A7 Sb, (0001) biaxial strain, ε = +2.25% | PBEsol | strain energy: 8.993 meV/atom | average in-plane stress (tensile positive): 2.133 GPa
AlScYN3 (#156), uniaxial strain ∥ [1-100]: -2.4% | PBE | computed minimum vertical band gap: 1.386 eV
ordered Ga0.25Al0.75P0.25Sb0.25As0.5 (#38), (001) biaxial strain, ε = +3.6% | PBE | strain energy: 18.57 meV/atom | average in-plane stress (tensile positive): 3.266 GPa
TiVCSn (#156) | revTPSS | computed VBM–CBM gap: 0.00 eV